- AlH(CH2CHCH2)* → Al(CH2CHCH2)* + H* on the Al-terminated NiAl(100) surface: rev-vdW-DF2 Al-H distance in the transition state (breaking bond) 2.94 Å, magnitude of the transition state's imaginary frequency (rigid slab) 456 cm-1, net Bader charge on the adsorbate in the transition state -1.81 e, zero-point correction to the forward barrier -0.07 eV